Relaxed structures from a DFT study of Pt on Ge's site at the Lomer edge dislocation in Ge (Fd-3m)

They can include metastable forms and reference structures, such as a clean host or a free molecule. Learned potentials proposed many of the starting structures, and made any amorphous part.

The defect in the dipole's cell (Ge559Pt, charge +2), relaxed in r2SCAN:
560
Lattice="19.962 -20.1924 -2.0262 19.9653 20.1924 1.9898 0 0 16.0607" pbc="T T T"
Ge 20.053 -18.036 -0.027
Ge 22.159 -16.584 -0.024
Ge 18.18 -16.548 -0.021
Ge 20.498 -12.268 -0.019
Ge 24.511 -12.259 -0.017
Ge 16.597 -12.216 -0.02
Ge 12.672 -12.103 -0.023
Ge 10.657 -10.775 -0.014
Ge 14.672 -10.77 -0.017
Ge 18.568 -10.793 -0.02
Ge 22.505 -10.815 -0.022
Ge 26.574 -10.837 -0.022
Ge 8.638 -6.776 -0.006
Ge 12.634 -6.776 -0.012
Ge 16.515 -6.608 -0.017
Ge 20.393 -6.485 -0.023
Ge 24.426 -6.445 -0.026
Ge 28.553 -6.305 -0.025
Ge 32.642 -6.315 -0.028
Ge 10.639 -5.478 -0.007
Ge 6.773 -5.266 -0.005
Ge 14.506 -5.267 -0.01
Ge 18.356 -5.051 -0.019
Ge 22.336 -5.026 -0.023
Ge 26.397 -4.95 -0.026
Ge 34.793 -4.965 -0.031
Ge 30.596 -4.776 -0.029
Ge 9.39 -1.312 -0.007
Ge 11.882 -1.314 -0.006
Ge 5.633 -0.817 -0.005
Ge 15.639 -0.82 -0.016
Ge 1.602 -0.734 -0.01
Ge 19.677 -0.742 -0.021
Ge 23.725 -0.686 -0.025
Ge 33.383 -0.563 -0.042
Ge 27.833 -0.549 -0.028
Ge 37.139 -2.105 1.945
Ge 19.686 -19.435 1.991
Ge 22.341 -15.157 1.988
Ge 18.366 -15.133 1.99
Ge 20.402 -13.696 1.988
Ge 24.429 -13.732 1.984
Ge 16.527 -13.584 1.991
Ge 10.647 -9.44 1.996
Ge 14.664 -9.43 1.991
Ge 18.564 -9.398 1.989
Ge 22.503 -9.362 1.984
Ge 26.574 -9.333 1.983
Ge 30.603 -9.335 1.981
Ge 8.633 -8.112 2.001
Ge 12.661 -8.108 1.997
Ge 16.593 -7.981 1.992
Ge 20.492 -7.914 1.986
Ge 24.503 -7.912 1.983
Ge 28.582 -7.819 1.981
Ge 10.635 -4.176 1.999
Ge 6.86 -3.904 2.002
Ge 14.408 -3.906 1.995
Ge 18.161 -3.634 1.985
Ge 22.152 -3.59 1.982
Ge 26.27 -3.487 1.98
Ge 34.941 -3.495 1.968
Ge 30.609 -3.239 1.978
Ge 8.863 -2.601 2
Ge 12.409 -2.601 2.002
Ge 5.186 -2.214 2.003
Ge 16.09 -2.215 1.994
Ge 20.048 -2.148 1.99
Ge 24.073 -2.103 1.985
Ge 28.243 -1.965 1.98
Ge 32.973 -1.968 1.973
Ge 8.273 1.973 2.002
Ge 13.006 1.972 1.997
Ge 4.109 2.115 2.005
Ge 17.176 2.112 1.993
Ge 21.201 2.158 1.988
Ge 25.16 2.224 1.983
Ge 36.076 2.217 1.975
Ge 28.842 2.607 1.975
Ge 32.389 2.6 1.976
Ge 10.638 3.244 1.999
Ge 6.304 3.501 2.002
Ge 14.979 3.495 1.998
Ge 19.097 3.601 1.995
Ge 23.089 3.643 1.992
Ge 26.842 3.914 1.983
Ge 34.395 3.898 1.971
Ge 30.619 4.178 1.977
Ge 8.621 7.831 2.002
Ge 12.668 7.83 1.997
Ge 16.747 7.923 1.995
Ge 20.756 7.923 1.991
Ge 24.656 7.988 1.986
Ge 28.594 8.106 1.979
Ge 10.641 9.337 1.999
Ge 14.678 9.348 1.995
Ge 18.746 9.376 1.992
Ge 22.683 9.407 1.99
Ge 26.591 9.429 1.986
Ge 24.72 13.592 1.983
Ge 20.835 13.739 1.97
Ge 16.815 13.752 1.986
Ge 18.884 15.207 1.968
Ge 22.887 15.152 1.981
Ge 20.054 -18.037 4.009
Ge 22.16 -16.585 3.998
Ge 18.181 -16.549 3.999
Ge 20.498 -12.269 3.996
Ge 24.511 -12.259 3.986
Ge 16.596 -12.216 4.001
Ge 12.671 -12.103 4.008
Ge 10.656 -10.775 4.01
Ge 14.672 -10.77 4.002
Ge 18.567 -10.793 3.998
Ge 22.504 -10.815 3.991
Ge 26.574 -10.837 3.986
Ge 8.64 -6.777 4.006
Ge 12.635 -6.776 4.002
Ge 16.515 -6.608 3.997
Ge 20.394 -6.485 3.991
Ge 24.428 -6.444 3.989
Ge 28.558 -6.302 3.988
Ge 32.655 -6.306 3.984
Ge 10.639 -5.478 4.008
Ge 6.775 -5.267 4.009
Ge 14.506 -5.267 4.004
Ge 18.356 -5.051 3.996
Ge 22.337 -5.025 3.991
Ge 34.812 -4.951 3.982
Ge 26.4 -4.949 3.988
Ge 30.606 -4.772 3.986
Ge 9.389 -1.312 4.008
Ge 11.881 -1.314 4.009
Ge 5.632 -0.82 4.012
Ge 15.639 -0.82 3.999
Ge 1.604 -0.741 4.014
Ge 19.677 -0.742 3.995
Ge 23.726 -0.686 3.99
Ge 37.496 -0.684 3.981
Ge 33.388 -0.557 3.983
Ge 27.835 -0.549 3.987
Ge 7.86 0.557 4.01
Ge 13.414 0.556 4.005
Ge 3.759 0.7 4.014
Ge 17.523 0.694 4.002
Ge 21.572 0.751 3.998
Ge 25.611 0.828 3.993
Ge 35.618 0.82 3.981
Ge 29.368 1.319 3.983
Ge 31.861 1.315 3.985
Ge 10.642 4.779 4.006
Ge 6.437 4.961 4.01
Ge 14.849 4.959 4.004
Ge 18.911 5.036 4.001
Ge 22.892 5.061 3.997
Ge 26.743 5.275 3.99
Ge 34.485 5.261 3.983
Ge 30.614 5.478 3.985
Ge 8.591 6.311 4.007
Ge 12.692 6.311 4.004
Ge 16.821 6.456 4.003
Ge 20.854 6.496 4.001
Ge 24.732 6.619 3.997
Ge 28.618 6.778 3.99
Ge 32.619 6.768 3.984
Ge 18.746 10.833 3.998
Ge 22.675 10.814 3.99
Ge 26.58 10.771 3.991
Ge 14.678 10.855 4.001
Ge 24.655 12.221 3.992
Ge 16.745 12.284 3.997
Ge 20.742 12.303 3.988
Ge 12.661 12.366 4.004
Ge 19.096 16.61 3.995
Ge 23.075 16.562 3.994
Ge 21.201 18.054 3.99
Ge 19.693 -19.42 6.044
Ge 18.372 -15.134 6.007
Ge 22.364 -15.133 5.992
Ge 20.409 -13.695 6.002
Ge 24.443 -13.718 5.991
Ge 16.531 -13.589 6.011
Ge 10.641 -9.431 6.012
Ge 14.664 -9.427 6.007
Ge 18.566 -9.396 6.004
Ge 22.504 -9.363 5.998
Ge 26.572 -9.337 5.995
Ge 30.602 -9.336 5.99
Ge 8.628 -8.106 6.018
Ge 12.66 -8.106 6.012
Ge 16.594 -7.979 6.007
Ge 20.493 -7.913 6
Ge 24.502 -7.912 5.997
Ge 28.58 -7.822 5.993
Ge 10.635 -4.177 6.014
Ge 6.861 -3.905 6.017
Ge 14.408 -3.906 6.01
Ge 18.16 -3.634 6
Ge 22.151 -3.591 5.997
Ge 26.27 -3.487 5.995
Ge 34.943 -3.496 5.997
Ge 30.609 -3.239 5.994
Ge 8.864 -2.601 6.016
Ge 12.409 -2.601 6.017
Ge 5.187 -2.215 6.022
Ge 16.089 -2.216 6.009
Ge 20.048 -2.148 6.005
Ge 24.073 -2.103 6
Ge 37.141 -2.107 6.017
Ge 28.243 -1.965 5.996
Ge 32.974 -1.969 5.993
Ge 8.273 1.973 6.018
Ge 13.006 1.972 6.011
Ge 4.109 2.114 6.024
Ge 17.176 2.112 6.008
Ge 21.201 2.157 6.003
Ge 25.16 2.223 5.998
Ge 36.078 2.216 5.988
Ge 28.842 2.606 5.991
Ge 32.389 2.601 5.994
Ge 10.638 3.244 6.013
Ge 6.304 3.5 6.017
Ge 14.979 3.495 6.012
Ge 19.097 3.6 6.01
Ge 23.089 3.643 6.007
Ge 26.843 3.912 5.998
Ge 34.396 3.897 5.993
Ge 30.619 4.177 5.994
Ge 8.62 7.83 6.013
Ge 12.668 7.831 6.011
Ge 16.748 7.926 6.009
Ge 20.755 7.927 6.006
Ge 24.65 7.996 6.001
Ge 28.592 8.107 5.996
Ge 10.64 9.337 6.011
Ge 14.679 9.351 6.009
Ge 18.746 9.381 6.008
Ge 22.675 9.42 6.005
Ge 26.589 9.432 6.002
Ge 24.724 13.59 6.001
Ge 16.822 13.747 6.008
Ge 20.85 13.718 6.007
Ge 22.891 15.147 6.004
Ge 18.904 15.172 6.007
Ge 20.134 -17.997 8.032
Ge 18.212 -16.563 8.012
Ge 22.2 -16.547 7.997
Ge 20.5 -12.269 8.011
Ge 24.512 -12.259 8.004
Ge 16.599 -12.211 8.014
Ge 12.668 -12.093 8.016
Ge 10.654 -10.769 8.021
Ge 14.673 -10.767 8.016
Ge 18.57 -10.791 8.011
Ge 22.505 -10.815 8.007
Ge 26.574 -10.837 8.002
Ge 8.636 -6.774 8.024
Ge 12.634 -6.775 8.018
Ge 16.516 -6.608 8.013
Ge 20.394 -6.485 8.006
Ge 24.426 -6.446 8.004
Ge 28.552 -6.306 8
Ge 32.642 -6.317 7.995
Ge 10.638 -5.477 8.024
Ge 6.771 -5.265 8.027
Ge 14.506 -5.266 8.019
Ge 18.356 -5.051 8.011
Ge 22.337 -5.025 8.006
Ge 26.397 -4.951 8.003
Ge 34.792 -4.968 7.994
Ge 30.596 -4.778 7.999
Ge 9.391 -1.312 8.023
Ge 11.883 -1.314 8.024
Ge 5.634 -0.818 8.03
Ge 15.639 -0.82 8.014
Ge 1.603 -0.736 8.04
Ge 19.677 -0.742 8.01
Ge 23.725 -0.686 8.005
Ge 33.384 -0.564 8.007
Ge 27.833 -0.55 8.003
Ge 7.863 0.558 8.026
Ge 13.415 0.555 8.02
Ge 3.762 0.703 8.034
Ge 17.523 0.694 8.017
Ge 21.572 0.751 8.013
Ge 25.61 0.827 8.007
Ge 35.621 0.811 7.996
Ge 29.369 1.317 7.999
Ge 31.862 1.31 8.001
Ge 10.645 4.78 8.02
Ge 6.444 4.965 8.022
Ge 14.85 4.959 8.018
Ge 18.912 5.036 8.015
Ge 22.893 5.061 8.011
Ge 34.501 5.235 8.015
Ge 26.745 5.273 8.003
Ge 30.617 5.477 8.001
Ge 8.594 6.314 8.02
Ge 12.693 6.312 8.018
Ge 16.822 6.456 8.017
Ge 20.855 6.496 8.015
Ge 24.734 6.617 8.009
Ge 28.621 6.777 8.006
Ge 32.632 6.752 8.01
Ge 18.747 10.833 8.019
Ge 22.675 10.814 8.019
Ge 26.579 10.772 8.008
Ge 14.678 10.854 8.018
Ge 24.654 12.222 8.012
Ge 16.745 12.282 8.018
Ge 20.743 12.302 8.025
Ge 12.661 12.364 8.015
Ge 19.097 16.608 8.022
Ge 23.075 16.562 8.015
Ge 21.201 18.053 8.018
Ge 37.501 -0.692 8.073
Ge 19.679 -19.37 10.022
Ge 18.369 -15.138 10.019
Ge 22.364 -15.134 10.018
Ge 20.406 -13.698 10.018
Ge 24.442 -13.718 10.014
Ge 16.535 -13.585 10.021
Ge 10.643 -9.431 10.027
Ge 14.665 -9.426 10.021
Ge 18.567 -9.396 10.019
Ge 22.504 -9.363 10.014
Ge 26.572 -9.337 10.011
Ge 30.6 -9.338 10.007
Ge 8.63 -8.107 10.033
Ge 12.662 -8.105 10.028
Ge 16.595 -7.979 10.022
Ge 20.494 -7.913 10.016
Ge 24.502 -7.912 10.012
Ge 28.579 -7.822 10.009
Ge 10.635 -4.176 10.03
Ge 6.861 -3.902 10.034
Ge 14.41 -3.907 10.025
Ge 18.16 -3.634 10.016
Ge 22.15 -3.591 10.012
Ge 26.264 -3.489 10.01
Ge 34.904 -3.52 10.004
Ge 30.591 -3.245 10.004
Ge 8.864 -2.6 10.032
Ge 12.411 -2.603 10.032
Ge 5.187 -2.212 10.04
Ge 16.09 -2.215 10.024
Ge 20.047 -2.148 10.02
Ge 24.07 -2.104 10.015
Ge 28.235 -1.969 10.01
Ge 32.943 -1.993 10.006
Ge 8.283 1.976 10.031
Ge 13.008 1.972 10.027
Ge 4.129 2.127 10.037
Ge 17.177 2.112 10.022
Ge 21.202 2.158 10.017
Ge 25.161 2.223 10.013
Ge 36.123 2.169 10.016
Ge 28.848 2.607 10.006
Ge 32.393 2.593 10.011
Ge 10.642 3.245 10.028
Ge 6.316 3.505 10.031
Ge 14.98 3.495 10.027
Ge 19.098 3.6 10.025
Ge 23.09 3.643 10.021
Ge 26.845 3.911 10.013
Ge 34.42 3.859 10.035
Ge 30.627 4.176 10.01
Ge 8.621 7.831 10.028
Ge 12.668 7.83 10.026
Ge 16.747 7.923 10.025
Ge 20.755 7.923 10.022
Ge 24.656 7.987 10.015
Ge 28.593 8.108 10.01
Ge 10.641 9.337 10.025
Ge 14.678 9.348 10.025
Ge 18.746 9.376 10.025
Ge 22.683 9.406 10.02
Ge 26.59 9.43 10.017
Ge 24.72 13.592 10.021
Ge 20.838 13.737 10.042
Ge 16.816 13.75 10.029
Ge 18.885 15.203 10.046
Ge 22.887 15.153 10.028
Ge 37.045 -2.084 10.152
Ge 20.132 -17.995 12.011
Ge 18.21 -16.561 12.027
Ge 22.198 -16.546 12.038
Ge 20.5 -12.269 12.025
Ge 24.512 -12.259 12.024
Ge 16.599 -12.212 12.026
Ge 12.668 -12.093 12.029
Ge 10.654 -10.769 12.036
Ge 14.674 -10.767 12.03
Ge 18.571 -10.791 12.027
Ge 22.505 -10.815 12.022
Ge 26.574 -10.837 12.021
Ge 8.639 -6.775 12.039
Ge 12.635 -6.775 12.034
Ge 16.516 -6.608 12.028
Ge 20.394 -6.485 12.022
Ge 24.426 -6.446 12.019
Ge 28.551 -6.306 12.018
Ge 32.636 -6.325 12.014
Ge 10.64 -5.477 12.039
Ge 6.775 -5.267 12.041
Ge 14.507 -5.266 12.035
Ge 18.357 -5.051 12.026
Ge 22.336 -5.026 12.022
Ge 26.396 -4.951 12.019
Ge 34.775 -4.974 12.01
Ge 30.594 -4.777 12.015
Ge 9.396 -1.312 12.038
Ge 11.886 -1.316 12.04
Ge 5.649 -0.812 12.043
Ge 15.64 -0.82 12.03
Ge 1.613 -0.673 12.045
Ge 19.677 -0.742 12.025
Ge 23.724 -0.686 12.021
Ge 27.832 -0.552 12.017
Ge 33.368 -0.592 12.012
Pt 37.646 -0.636 12.01
Ge 7.874 0.561 12.041
Ge 13.416 0.556 12.035
Ge 3.787 0.714 12.045
Ge 17.524 0.695 12.032
Ge 35.666 0.678 12.018
Ge 21.572 0.751 12.028
Ge 25.609 0.827 12.023
Ge 29.369 1.313 12.013
Ge 31.864 1.302 12.015
Ge 10.645 4.78 12.037
Ge 6.445 4.966 12.04
Ge 14.85 4.958 12.034
Ge 18.911 5.035 12.031
Ge 22.893 5.06 12.027
Ge 26.745 5.272 12.018
Ge 34.492 5.261 12.012
Ge 30.616 5.479 12.014
Ge 8.596 6.315 12.037
Ge 12.693 6.311 12.034
Ge 16.821 6.455 12.033
Ge 20.855 6.494 12.031
Ge 24.735 6.615 12.025
Ge 28.619 6.777 12.019
Ge 32.622 6.767 12.014
Ge 18.745 10.83 12.032
Ge 22.682 10.802 12.026
Ge 26.582 10.771 12.023
Ge 14.677 10.851 12.032
Ge 24.657 12.217 12.026
Ge 16.742 12.279 12.034
Ge 20.753 12.283 12.031
Ge 12.657 12.359 12.031
Ge 23.07 16.571 12.036
Ge 19.071 16.662 12.079
Ge 21.202 18.074 12.054
Ge 37.036 -2.075 13.871
Ge 19.691 -19.418 13.999
Ge 18.373 -15.133 14.033
Ge 22.364 -15.132 14.045
Ge 20.409 -13.695 14.034
Ge 24.443 -13.717 14.037
Ge 16.53 -13.589 14.03
Ge 10.643 -9.431 14.042
Ge 14.665 -9.427 14.036
Ge 18.566 -9.396 14.034
Ge 22.504 -9.363 14.03
Ge 26.572 -9.337 14.029
Ge 30.601 -9.338 14.027
Ge 8.63 -8.107 14.048
Ge 12.662 -8.106 14.043
Ge 16.595 -7.979 14.038
Ge 20.494 -7.913 14.032
Ge 24.502 -7.912 14.028
Ge 28.579 -7.822 14.026
Ge 10.635 -4.176 14.045
Ge 6.86 -3.903 14.048
Ge 14.409 -3.907 14.042
Ge 18.16 -3.634 14.031
Ge 22.149 -3.591 14.028
Ge 26.264 -3.488 14.025
Ge 34.897 -3.519 14.017
Ge 30.59 -3.244 14.027
Ge 8.864 -2.6 14.045
Ge 12.41 -2.603 14.049
Ge 5.186 -2.212 14.047
Ge 16.09 -2.215 14.04
Ge 20.047 -2.148 14.035
Ge 24.07 -2.104 14.031
Ge 28.234 -1.968 14.027
Ge 32.939 -1.99 14.02
Ge 8.283 1.976 14.049
Ge 13.008 1.972 14.042
Ge 17.177 2.112 14.038
Ge 21.202 2.157 14.033
Ge 25.161 2.223 14.028
Ge 36.12 2.173 14.011
Ge 28.847 2.606 14.018
Ge 32.392 2.593 14.018
Ge 10.642 3.244 14.045
Ge 6.317 3.506 14.05
Ge 14.98 3.495 14.043
Ge 19.098 3.6 14.041
Ge 23.09 3.642 14.037
Ge 26.845 3.911 14.027
Ge 34.416 3.862 13.991
Ge 30.626 4.176 14.02
Ge 8.621 7.832 14.046
Ge 12.668 7.829 14.042
Ge 16.747 7.923 14.04
Ge 20.755 7.923 14.037
Ge 24.655 7.987 14.031
Ge 28.593 8.107 14.025
Ge 10.642 9.337 14.043
Ge 14.677 9.347 14.04
Ge 18.746 9.375 14.039
Ge 22.682 9.406 14.035
Ge 26.59 9.43 14.032
Ge 24.725 13.588 14.033
Ge 20.854 13.71 14.037
Ge 16.813 13.752 14.038
Ge 22.892 15.144 14.036
Ge 18.912 15.165 14.038
Ge 4.129 2.13 14.051
Ge 37.498 -0.688 15.952
Ge 17.523 0.695 16.048
Ge 21.572 0.751 16.044
Ge 25.61 0.828 16.039
Ge 35.619 0.815 16.028
Ge 29.368 1.319 16.028
Ge 31.86 1.311 16.03
Ge 14.85 4.958 16.05
Ge 18.912 5.035 16.046
Ge 22.893 5.06 16.042
Ge 34.5 5.236 16.01
Ge 26.746 5.272 16.033
Ge 30.617 5.476 16.027
Ge 16.821 6.455 16.049
Ge 20.855 6.494 16.046
Ge 24.735 6.616 16.041
Ge 28.621 6.776 16.033
Ge 32.63 6.753 16.017
Ge 18.745 10.83 16.045
Ge 22.682 10.802 16.043
Ge 26.582 10.77 16.038
Ge 14.677 10.852 16.048
Ge 24.657 12.216 16.04
Ge 16.742 12.28 16.042
Ge 20.752 12.283 16.043
Ge 23.067 16.572 16.035
Ge 19.064 16.669 15.994
Ge 21.201 18.076 16.015
Ge 7.862 0.559 16.055
Ge 13.415 0.556 16.051
Ge 3.762 0.705 16.054
Ge 10.645 4.78 16.053
Ge 6.445 4.966 16.058
Ge 8.596 6.315 16.055
Ge 12.693 6.311 16.05
Ge 12.657 12.36 16.05
